Simulation summary

Within r²SCAN, La2Ag4Zn3In [P-4m2] is found to have a real relative permittivity (n² − k²) at 633 nm of -8.7 and an imaginary relative permittivity (2nk) at 633 nm of 12.
La3AuSiSe7 [P63] was studied in r2SCAN+rVV10, where its per-atom electron population of the occupied La(5d) states equals 1.8, its per-atom electron population of the occupied La(4f) states equals 0.2, its occupied La 4f band center relative to the valence band maximum equals -1.29 eV, its per-atom electron population of the occupied Au(5d) states equals 9.5, its occupied Au 5d band center relative to the valence band maximum equals -3.47 eV and its per-atom electron population of the occupied Si(3p) states equals 2.3.
the Zr-Ir compound ZrIr5 [Cmmm] was studied in r²SCAN, where its average volume of zirconium atoms by Bader partitioning equals 10.8 Å^3 and its average volume of iridium atoms by Bader partitioning equals 16.0 Å^3.
the La-Ru-Bi compound La12Ru6Bi [Im-3] was studied in r²SCAN, where its CIE L* equals 79, its colour parameter a* equals 1, its b* value equals 0.00 and its chroma (C*ab) equals 1.
the Ca-Ga-Sn compound Ca2GaSn2 [P4/mbm] was studied in r²SCAN, where its spectral extent of optical hyperbolicity equals 0.16 eV and its avg. Im ε_inter for λ from 800 to 2500 nm equals 35.
Ca2N2Se [P-1] was studied in r²SCAN, where its mean net atomic charge of Ca from Bader analysis equals 1.51 e, its mean net atomic charge of N from Bader analysis equals -0.77 e and its mean net atomic charge of Se from Bader analysis equals -1.48 e.
Within r2SCAN + SOC, the potassium thallium tungsten sulfide KTlWS4 [P21/m] is found to have a magnitude of the valence-band spin splitting of 0.00 meV, a valence-band spin-splitting coefficient α of 0.00 eV Å, a conduction band spin-splitting energy of 0.00 meV and a spin-splitting coefficient α for conduction electrons of 0.00 eV Å.
Within r²SCAN, the Nb-Mn-Ni compound NbMnNi6 [P4/mmm] is found to have a normalized volume derivative of the magnetic moment, (V/M)(dM/dV) of 0.98 and a bulk modulus −V(∂P/∂V) of 203 GPa.
the lithium lanthanum rhodium arsenide LiLa2Rh4As3 [P-4m2] was studied in r²SCAN, where its optical reflectivity R at 450 nm equals 49 %, its optical reflectivity R at 550 nm equals 45 %, its optical reflectivity R at 633 nm equals 46 % and its optical reflectivity R at 650 nm equals 45 %.
Within r2SCAN+rVV10, BaYAlSe4 [P21/m] is found to have an aluminum electric field gradient (Vzz) of 0.66 ×10²¹ V/m², an asymmetry parameter of the electric field gradient at Al of 0.51, an absolute value of the nuclear quadrupole coupling constant of aluminum of 2.35 MHz and a highest zero-field quadrupole resonance frequency of the Al nuclei of 0.675 MHz.
Within r²SCAN, EuTa6O16 [Amm2] is found to have a mean net atomic charge of Eu from Bader analysis of 1.75 e, a mean net atomic charge of Ta from Bader analysis of 3.06 e and a mean net atomic charge of O from Bader analysis of -1.26 e.
Within r2SCAN+rVV10, the barium indium antimonide BaIn2Sb2 [R-3m] is found to have a barium electric field gradient (Vzz) of 1.28 ×10²¹ V/m², an asymmetry parameter of the electric field gradient at Ba of 0.00, an absolute value of the nuclear quadrupole coupling constant of barium of 7.32 MHz, a highest zero-field quadrupole resonance frequency of the Ba nuclei of 3.66 MHz, an indium electric field gradient (Vzz) of -8.84 ×10²¹ V/m² and an asymmetry parameter of the electric field gradient at In of 0.00.
Within r²SCAN, the copper magnesium tantalum oxide CuMg2Ta2O8 [C2/c] (remark: elastically unstable) is found to have a density of 6.94 g/cm³.
Within r²SCAN, C15 LuFe2 [Fd-3m] is found to have a wavelength of the dip in reflectivity of 400 nm and a reflectance at the dip of 46 %.
Measurements on Sr(NH2)2 (I41/amd) find a density of 2.45 g/cm³ (anatase type, pycnometry). Sr(NH2)2 (strontium amide) [I41/amd] was studied in r²SCAN, where its density equals 2.41 g/cm³.
the Sc-Ir-Al compound Sc4Ir3Al16 [P4/mmm] was studied in r²SCAN, where its intraband plasma frequency equals 2.77 eV, its root mean square (RMS) electron velocity on the Fermi surface equals 5.07 ×10⁵ m/s, its λ × ρ0 equals 35.6 ×10⁻¹⁶ Ω m², its ħω_p,min equals 1.96 eV, its maximum plasma energy ħω_p equals 3.09 eV and its ρλ along the most favorable axis equals 30.3 ×10⁻¹⁶ Ω m².
Within r²SCAN, the Zr-Ni-Al compound ZrNi2Al3 [P6/mmm] is found to have a volume of 15 Å³/atom.
C7H3N3O4 [Pbcn] was studied in r2SCAN+rVV10, where its average electron effective mass equals 3.70 m_0.
Within r²SCAN, the Pt-Ag-In compound Pt2AgIn4 [R-3m] is found to have a real relative permittivity (n² − k²) at 633 nm of -10 and an imaginary relative permittivity (2nk) at 633 nm of 11.
the lanthanum gold gallium germanide La2Au3Ga4Ge [P-4m2] was studied in r²SCAN, where its intraband plasma frequency equals 4.29 eV, its root mean square (RMS) electron velocity on the Fermi surface equals 6.38 ×10⁵ m/s, its λ × ρ0 equals 18.0 ×10⁻¹⁶ Ω m², its ħω_p,min equals 2.91 eV, its maximum plasma energy ħω_p equals 4.84 eV and its ρλ along the most favorable axis equals 14.6 ×10⁻¹⁶ Ω m².
C2H13B11KNO [C2/m] was studied in r2SCAN+rVV10, where its second-order elastic constant C11 equals 24.4 GPa, its second-order elastic constant C12 equals 8.3 GPa, its second-order elastic constant C13 equals 18.6 GPa, its second-order elastic constant C22 equals 26.2 GPa, its second-order elastic constant C23 equals 2.9 GPa and its second-order elastic constant C33 equals 41.4 GPa.
SrPd2AsP [I4mm] was studied in r²SCAN, where its imaginary part of the dielectric constant due to interband transitions at 3 eV equals 8.8 and its imaginary part of the dielectric constant due to interband transitions at 5 eV equals 6.1.
the barium scandium sulfide BaSc2S4 [Cmcm] was studied in r²SCAN, where its per-atom electron population of the occupied Ba(5p) states equals 6.0, its occupied Ba 5p band center relative to the valence band maximum equals -11.92 eV, its per-atom electron population of the occupied Sc(3d) states equals 1.6, its per-atom electron population of the occupied S(3p) states equals 5.0 and its occupied S 3p band center relative to the valence band maximum equals -2.10 eV.
the Mn-Ni-Pt compound MnNi4Pt5 [Pmmm] was studied in r²SCAN, where its magnitude of ms(Mn) with SOC equals 3.92 μ_B, its magnitude of ms(Ni) with SOC equals 0.93 μ_B and its total spin mag. moment incl. SO coupling equals 0.60 μB per formula unit.
Within HSE06, the palladium ruthenium telluride PdRuTe4 [P21/c] is found to have a theoretical E_gap of 0.0 eV.
Within r²SCAN, the calcium bismuth oxide Ca2Bi2O5 [P21/c] is found to have a second-order elastic constant C11 of 101 GPa, a second-order elastic constant C12 of 52.2 GPa, a second-order elastic constant C13 of 33.7 GPa, a second-order elastic constant C22 of 138 GPa, a second-order elastic constant C23 of 63.0 GPa and a second-order elastic constant C33 of 117 GPa.
Within r2SCAN+rVV10, Ba5PdSe4 [I4/mmm] is found to have an incompressibility of 39 GPa.
Within r2SCAN+rVV10, Rb3NbPo2Se2 [Fmm2] is found to have an average electron effective mass of 1.10 m_0.
Sr3O2I2 [C2/m] was studied in HSE06, where its theoretical Eg^dir equals 4.13 eV, its theoretical Eg^SOC equals 4.08 eV and its theoretical smallest same-k valence-to-conduction gap with SOC equals 4.08 eV.
Within r2SCAN+rVV10, the calcium bismuth telluride Ca3Bi2Te6 [R-3m] is found to have an average electron effective mass of 0.49 m_0.
La2CrN3 [Immm] was studied in r²SCAN, where its average spin moment per Cr atom including induced moments equals 2.66 μ_B.
Within HSE06, the rubidium iron fluoride RbFeF3 [Cmmm] is found to have a theoretical Eg^dir of 4.14 eV.